First-principles data

Formula; Symmetry; Method; Electronic band gap (r2SCAN meta-GGA, SOC included) [eV]
Ca2Pb; Pnma; r²SCAN with spin-orbit coupling; 0.13
CaPdO2; P4/mmm; r²SCAN with spin-orbit coupling; 0.00
Ag1 Li1 Se1; P4/nmm; r²SCAN with spin-orbit coupling; 1.03
Cs1 S3 Ta1; P63/mmc; r²SCAN with spin-orbit coupling; 0.00
GaAsSe; R-3m; r²SCAN with spin-orbit coupling; 0.59